r2SCAN+rVV10 with HSE06 band edges predicts that In vacancy in AgIn2AsS2 (I-4m2) (in the growth that favours it most) (remark: further charges may be stable) has an E_f(q = +1, EF = E_VBM) of 2.11 eV, an E_f(q = -1, EF = E_VBM) of 3.28 eV and an E_f(q = -3, EF = E_VBM) of 4.94 eV.

r2SCAN with HSE06 band edges gives N on S's site in Cu2Al2Se3S (C2) (in the growth that favours it most) (remark: further charges may be stable) an E_f(q = 0, EF = E_VBM) of 2.01 eV and an E_f(q = -1, EF = E_VBM) of 2.56 eV.

r2SCAN+rVV10 with HSE06 band edges predicts that Pb on Bi's site in BiInSe3 (R3m) (in the growth that favours it most) has an E_f(q = 0, EF = E_VBM) of 0.68 eV and an E_f(q = -1, EF = E_VBM) of 0.69 eV.

r2SCAN with HSE06 band edges gives Na on Li's site in (H3O)LiSO4 (Pna21) (in the growth that favours it most) an E_f(q = 0, EF = E_VBM) of 0.41 eV.

r2SCAN with HSE06 band edges gives a vacancy on the arsenic sublattice in As4 Ge1 Na8 (Fd3̄m) (in the growth limit that most favours this defect) an E_f(q = +2, EF = E_VBM) of 0.39 eV, an E_f(q = +1, EF = E_VBM) of 0.52 eV and an E_f(q = 0, EF = E_VBM) of 1.20 eV.

r2SCAN+rVV10 with HSE06 band edges predicts that F on S's site in Ag2CdSiSe3S (Cm) (in the growth that favours it most) (remark: further charges may be stable) has an E_f(q = +1, EF = E_VBM) of 0.54 eV, an E_f(q = 0, EF = E_VBM) of 1.52 eV and an E_f(q = -1, EF = E_VBM) of 2.38 eV.

r2SCAN with HSE06 band edges predicts that a scandium-on-sodium antisite defect in elpasolite Cs₂NaScF₆ (in the growth limit that most favours this defect) has an E_f(q = +2, EF = E_VBM) of -13.17 eV, an E_f(q = +1, EF = E_VBM) of -6.12 eV, an E_f(q = 0, EF = E_VBM) of 2.10 eV, an E_f(q = -1, EF = E_VBM) of 10.76 eV and an E_f(q = -2, EF = E_VBM) of 20.50 eV.

r2SCAN with HSE06 band edges predicts that O vacancy in CaO2 (C2/c) (in equilibrium with the phases into which the crystal would decompose) (remark: further charges may be stable) has an E_f(q = 0, EF = E_VBM) of 0.68 eV.